Calculated properties

formula	symmetry	case	functional	result
AgCoO2	P63/mmc	-	PBE	calculated E_g^dir 0.477 eV
ordered Cd0.5Zn0.5Te	R3m	under uniaxial strain of +2% in the [11-20] direction	PBE	volume per atom 33 Å3/atom
TiMoS4	P-6m2	+0.75% shear strain between [11-20] and [1-100]	PBE+D3(BJ)	energy relative to the unstrained structure 0.189 meV per atom; shearing stress (τ) 0.479 GPa
FeCoB2	P21/m	-0.75% uniaxial strain along [010]	PBE	net magnetic moment μ 0.3 μB/atom